Simulation summary

Calculations on Mn6Ti5Ge7O30 [#2] with r2SCAN+U yield a lowest optical vibration at Γ of 87 cm⁻¹.

With anisotropic Eliashberg theory in PBEsol, we obtain for Ti3NbN4 [P63/mmc] a superconducting temperature by anisotropic Eliashberg theory of 12.8 K.

With BSE on r2SCAN, we obtain for Si2BO4N [#176] (element: N) a depth of the N K edge's first peak under the conduction band by the Bethe-Salpeter equation of 2.1 eV and a linear dichroism of the N K edge of 6.54 Mb.

With r2SCAN+D4, we obtain for La2HPO2 [#8] a computed band gap of 1.5 eV.

With DFT-r2SCAN, we obtain for TiRu6Ga5 [Cmmm] a bulk modulus of 228 GPa.

Calculations on Ge5P12S5 [Pm] with r2SCAN+rVV10 yield an energy of formation of -0.1 eV per atom.

With DFT-r2SCAN, we obtain for CuZnSe2 [#156] a density of 5.55 g/cm³, an energy above competing phases of 38 meV/atom, a cohesive energy of 3.09 eV/atom and a states at Fermi level of 0.47 per eV per atom.

Calculations on ZnB4N4 [#164] with r2SCAN+rVV10, for the best-conducting or the mean polarisation yield a photon energy at which transitions between bands give an ε2 of 1 for the best-conducting or the mean polarisation of 2.40 eV and an energy of the lowest plasmon for the best-conducting or the mean polarisation of 1.49 eV.

Calculations on NaBeN [#160] with vdW-DF3-opt2 yield a net moment of 0.0 μB per atom.

Calculations on MgSn3Ge4Te8 [#160] with r2SCAN+rVV10 yield a net moment of 0.0 μB per atom.

With DFT-HSE06, we obtain for Zn3(PO4)2 [#15] a computed least direct gap of 5.67 eV, a density of 3.46 g/cm³ and an energy above competing phases of 32 meV/atom. When Zn3(PO4)2 (C2/c) is measured, the density is 3.83 g/cm³ (monoclinic).

With DFT-r2SCAN, we obtain for SrPt4P6 [#15] an energy of formation of -0.9 eV per atom.